First-principles data

According to DFT-r2SCAN, Al₁₂Ga₈MgSr₈Li₉Si₂N₃₁ [P1, #1] has an average volume per atom of 11.9 Å³ per atom.

At the r2SCAN+rVV10 level, Mg₃Se₂S [P-3m1, #164] shows an average volume per atom of 19.3 Å³ per atom.

At the DFT-r2SCAN level, SnCrF₇ [C222₁, #20] shows an average volume per atom of 12.3 Å³ per atom.

At the DFT-r2SCAN level, NbRu2 [Immm] shows an average volume per atom of 15.1 Å³ per atom.